First-principles data

With rSCAN, we obtain for Rb substituting for K in KBe2BO3F2 [R32] (1 in 4) (remark: doubtful: it includes the strain energy of another functional's geometry) a substitution energy of 0.01 eV. With HSE06, we obtain for Ta at the Mo position (TaMo) in intermetallic Ti3Mo2Ni [P4/mmm, no. 123] (1 in 8) (remark: doubtful: it includes the strain energy of another functional's geometry) a substitution energy of 0.20 eV. With PBEsol, we obtain for Pb at the P position (PbP) in NaInP (sodium indium phosphide) [C2/m, no. 12] (1 in 12) a substitution energy of 1.40 eV. With N12, we obtain for Hg at the Zn position (HgZn) in CaZnF5 (calcium zinc fluoride) [C2/c, no. 15] (1 in 4) (remark: doubtful: it includes the strain energy of another functional's geometry) a substitution energy of 2.32 eV. With SevenNet-l3i5 (machine-learned potential), we obtain for Rh substituting for Ta in Ta2O5 [Cmmm] (1 in 12) a substitution energy of 9.07 eV. Calculations on Pd substituting for Co in WMoRu5Co [Amm2] (1 in 4) with BEEF-vdW (remark: doubtful: it includes the strain energy of another functional's geometry) yield a substitution energy of 0.00 eV. With MS0, we obtain for Co at the Fe position (CoFe) in Fe2TlS2 (iron thallium sulfide) [I4/mmm, no. 139] (1 in 10) (remark: doubtful: it includes the strain energy of another functional's geometry) a substitution energy of -0.09 eV. With r2SCAN, we obtain for Ag substituting for Au (next to 6 Au and 4 Pt) in CaPt4Au8 [C2/m] (1 in 16) a substitution energy of 0.02 eV. Calculations on Bi at the Hf position (BiHf) in HfTe5 (hafnium telluride) [Cmcm, no. 63] (1 in 6) with vdW-DF3-opt1 (remark: doubtful) yield a substitution energy of 3.29 eV. Calculations on Ge at the Pd position (GePd) (4-fold site) in Pd2Si (palladium silicide) [P31m, no. 157] (1 in 18) with r2SCAN yield a substitution energy of 3.16 eV. With PBEsol, we obtain for La at the Sr position (LaSr) in SrAgCu2Sb2 (strontium silver copper antimonide) [P-3m1, no. 164] (1 in 4) a substitution energy of -0.61 eV. Calculations on Co substituting for Zn (next to 10 Zn) in MgNiZn11 [P-1] (1 in 22) with PBEsol (remark: doubtful) yield a substitution energy of -0.63 eV. With PET-OMat-S (machine-learned potential), we obtain for Mg at the Zn position (MgZn) in LiNbO3-type ZnSnO3 [R3c, no. 161] (1 in 8) a substitution energy of -2.75 eV. With PET-OMat-S (machine-learned potential), we obtain for Ta at the Zr position (TaZr) in CaZrMn4Si4 (calcium zirconium manganese silicide) [P4/mmm, no. 123] (1 in 4) a substitution energy of 1.64 eV. With MACE-MPA-0 (machine-learned potential), we obtain for In at the Si position (InSi) in Rh3Si (rhodium silicide) [I4/mcm, no. 140] (1 in 8) a substitution energy of 1.99 eV. Calculations on Si at the Ga position (SiGa) (9-fold site) in intermetallic LaPt6Ga4 [P-6m2, no. 187] (1 in 12) with MS-PBEl (remark: doubtful: it includes the strain energy of another functional's geometry) yield a substitution energy of -0.49 eV. With r2SCAN, we obtain for Sc at the Ag position (ScAg) in L12 Pt3Ag [Pm-3m, no. 221] (1 in 8) a substitution energy of -4.54 eV. With TM, we obtain for Ca at the Sr position (CaSr) (site 1 of 2) in Sr8Sb5Te [I-4, no. 82] (1 in 16) (remark: doubtful: it includes the strain energy of another functional's geometry) a substitution energy of 0.18 eV. Calculations on Cd at the Au position (CdAu) in intermetallic CaAuGa6 [P4/mmm, no. 123] (1 in 4) with MACE-MPA-0 (machine-learned potential) yield a substitution energy of 1.22 eV. With PET-MAD-S 1.6 (machine-learned potential), we obtain for B substituting for C in MgHf2C [R-3m] (1 in 13) a substitution energy of 1.20 eV. Calculations on K at the Sr position (KSr) in SrZnSb2 (strontium zinc antimonide) [P4/nmm, no. 129] (1 in 8) with r2SCAN yield a substitution energy of 1.44 eV. With N12, we obtain for Sr at the La position (SrLa) in intermetallic La4Rh [I41/amd, no. 141] (1 in 24) (remark: doubtful: it includes the strain energy of another functional's geometry) a substitution energy of 0.60 eV. Calculations on Cd substituting for Ga (site 2 of 4) in Sr3Ga8 [C2/m] (1 in 24) with PBEsol yield a substitution energy of 0.55 eV. Calculations on Li at the Pd position (LiPd) in intermetallic Zr2PdAl3 [P63/mmc, no. 194] (1 in 6) with mBEEF (remark: doubtful: it includes the strain energy of another functional's geometry) yield a substitution energy of 2.19 eV.